Computed values

[DFT-PBE] BiSbO2S2 (Cmmm): energy of formation = -0.45 eV/atom
[PET-MAD-S 1.6 (machine-learned potential)] CdSrAsBr (Pmm2, #25): energy of formation = -1.13 eV/atom
[PET-OMAD-S (machine-learned potential)] TaTi2HfSi8 (Pm, #6): energy of formation = -0.60 eV/atom
[DFT (LDA)] rock-salt niobium monocarbide (Fm-3m, #225) (remark: doubtful: the pseudopotential, basis or grid may have caused an error): energy of formation = -0.54 eV/atom; vs measured: formation enthalpy = -33.2 kcal/mol (298 K)
[DFT-PBEsol] SiIrGe (P63/mmc, #194): energy of formation = 0.44 eV/atom
[DFT (r2SCAN)] IrPtNi6Si8 (Pm) (remark: doubtful: it includes the strain energy of another functional's geometry): energy of formation = -0.53 eV/atom
[DFT (r2SCAN)] ordered HfS1.5Te0.5 (P3m1, #156) (remark: doubtful: it includes the strain energy of another functional's geometry): energy of formation = -1.59 eV/atom
[PET-MAD-S 1.6 (machine-learned potential)] GeSiCSn (Pmm2) (remark: doubtful: it relaxed to a cell whose proportions differ from the given one's by over 8%): energy of formation = 0.45 eV/atom